First-principles data

Calculations on migration of the S interstitial in Ni₂Si (dinickel silicide) (space group Pnma) (along [010], where transport is fastest, 1 bar S₂ atmosphere, treated as an ideal dilute solution without compound formation) with RPBE + harmonic transition-state theory on rescaled r²SCAN geometries and vibrations (remark: not checked against measurements; the small cell strains the interstitial, raising its energy; the small cell strains the saddle, raising its energy; an unconverged hop may be higher) yield a log10 permeability in atoms/(m·s) at 100 °C of -34.5, a log10 permeability in atoms/(m·s) at 400 °C of -11.6 and a log10 permeability in atoms/(m·s) at 800 °C of -1.0.

With RPBE + harmonic transition-state theory on rescaled r²SCAN geometries and vibrations, we obtain for migration of the P interstitial in Ta (tantalum) (space group Im-3m) (PH₃ and H₂ partial pressures of 1 bar each, dilute-solution approximation, compound formation neglected) (remark: not checked against measurements) a log10 permeability in atoms/(m·s) at 100 °C of 5.4 and a log10 permeability in atoms/(m·s) at 400 °C of 13.4.

With PBEsol + harmonic transition-state theory on rescaled r²SCAN geometries and vibrations, we obtain for migration of the F interstitial in IrSi (iridium monosilicide) (space group Pnma) (F on the Si site with that atom kicked out in the ground state, along the fastest diffusion direction, [010], HF and H₂ at 1 bar each, assuming a dilute solution and no compound formation) (remark: not checked against measurements; the barrier along one axis is at rougher settings; one hop wasn't confirmed by a DFT saddle, so a barrier may be higher) a log10 permeability in atoms/(m·s) at 100 °C of -35.4, a log10 permeability in atoms/(m·s) at 400 °C of -12.2 and a log10 permeability in atoms/(m·s) at 800 °C of -1.2.

Calculations on migration of the I interstitial in TiAl₃ (titanium trialuminide) (space group I4/mmm) (ground state I_Al with the Al atom pushed out, fast axis, weakly anisotropic, p(I2) = 1 bar, infinite dilution, compound formation suppressed) with PBEsol + harmonic transition-state theory on rescaled r²SCAN geometries and vibrations (remark: not checked against measurements; the lowest interstitial has a host atom off its site, which may take a high barrier to reach; a lower, broken-up form of the interstitial isn't counted; the small cell strains the saddle, raising its energy; one saddle of the network is mostly a move of host atoms, with an assumed prefactor; a lower path may have been missed; reaching this path from the most stable site may cost more) yield a log10 permeability in atoms/(m·s) at 100 °C of -74.6, a log10 permeability in atoms/(m·s) at 400 °C of -33.7 and a log10 permeability in atoms/(m·s) at 800 °C of -14.6.

Calculations on S migration by the interstitial mechanism in Co (space group Fm-3m) (ferromagnetic, under 1 bar each of H2S and H2, as if the solution stayed dilute and no compound formed) with RPBE + harmonic transition-state theory (remark: not checked against measurements) yield a log10 permeability in atoms/(m·s) at 100 °C of -26.0, a log10 permeability in atoms/(m·s) at 400 °C of -5.3 and a log10 permeability in atoms/(m·s) at 800 °C of 4.4.

Calculations on migration of the I interstitial in Ni₃Al (trinickel aluminide) (space group Pm-3m) (ground state I on an Al site with the Al atom pushed out, 1 bar each of HI and H₂, dilute limit, no compound formation) with RPBE + harmonic transition-state theory on rescaled r²SCAN geometries and vibrations (remark: not checked against measurements; run without spin, though r2SCAN would give the crystal moments; the lowest interstitial has a host atom off its site, which may take a high barrier to reach; in the undisturbed crystal it would dissolve less, bind to vacancies much more strongly and perhaps move faster; the small cell strains the interstitial, raising its energy; the small cell strains the saddle, raising its energy; one saddle of the network is mostly a move of host atoms, with an assumed prefactor; reaching this path from the most stable site may cost more) yield a log10 permeability in atoms/(m·s) at 100 °C of -82.1, a log10 permeability in atoms/(m·s) at 400 °C of -38.0 and a log10 permeability in atoms/(m·s) at 800 °C of -17.6.

Calculations on N migration by the interstitial mechanism in Ni2Al3 (space group P-3m1) (in the fastest direction, within the (001) plane, under 1 bar of N2, as if the solution stayed dilute and no compound formed) with r²SCAN+rVV10 + harmonic transition-state theory on rescaled r²SCAN geometries and vibrations (remark: not checked against measurements; the lowest interstitial has a host atom off its site, which may take a high barrier to reach; in the undisturbed crystal it would dissolve less, bind to vacancies more strongly and perhaps move faster; the barrier within one plane is at rougher settings; one hop wasn't confirmed by a DFT saddle, so a barrier may be higher; reaching this path from the most stable site may cost more) yield a log10 permeability in atoms/(m·s) at 100 °C of 0.5, a log10 permeability in atoms/(m·s) at 400 °C of 8.0 and a log10 permeability in atoms/(m·s) at 800 °C of 11.5.

With RPBE + harmonic transition-state theory on rescaled r²SCAN geometries and vibrations, we obtain for P migration by the interstitial mechanism in CoSi2 (space group Fm-3m) (at rest P takes a site of Co and pushes that atom out, under 1 bar each of PH3 and H2, as if the solution stayed dilute and no compound formed) (remark: not checked against measurements; reaching this path from the most stable site may cost more) a log10 permeability in atoms/(m·s) at 100 °C of -25.8, a log10 permeability in atoms/(m·s) at 400 °C of -3.9 and a log10 permeability in atoms/(m·s) at 800 °C of 6.4.